- ordered In0.5Al1.5O3 (Cm): PBEsol (remark: doubtful: it includes the strain energy of another functional's geometry) energy of formation -2.6 eV per atom
- FeNi3B3 (Cc): PBE energy of formation -0.3 eV per atom
- NaYSeTe (R3m): PBE energy of formation -1.5 eV per atom
- Sr2RuBiO6 (P4/mmm): r2SCAN (remark: doubtful: it includes the strain energy of another functional's geometry) energy of formation -1.9 eV per atom